DFT results

1. manganese monoselenide (space group R-3m), -0.75% biaxial strain in the (0001) plane: PBEsol cell length a 3.726 Å, cell parameter along the c axis 9.210 Å, calculated density 6.025 g/cm3, average nearest-neighbour interatomic distance 2.643 Å, minimum first-shell distance around Se 2.643 Å, maximum first-shell bond length around selenium 2.643 Å [experimental value: unstrained MnSe (Fm-3m): density = 5.55 g/cm³ (288 K)]